crystal; space group; system; functional; remark; result
Hf2CSi; R-3m, No. 166; -; PBE; -; "density 10.55 g/cm³; mean distance to the nearest neighbour 2.414 Å; lattice constant a 3.294 Å; lattice constant c 19.95 Å; mean distance from the Hf site to its 3 nearest neighbours 2.284 Å"
InAl3O6; Cm, No. 8; +2.4% biaxial strain in (010), no Poisson relaxation; PBEsol; -; "energy relative to the unstrained cell 14.30 meV/atom; mean in-plane stress, positive in tension 8.846 GPa"
CSi3; P-4m2, No. 115; pressurized to 6 GPa; Tersoff (force field); -; volume 14 Å³/atom
GaAlAsSb; P3m1, No. 156; -; PBE; without LO-TO splitting; highest zone-center phonon frequency 310 cm-1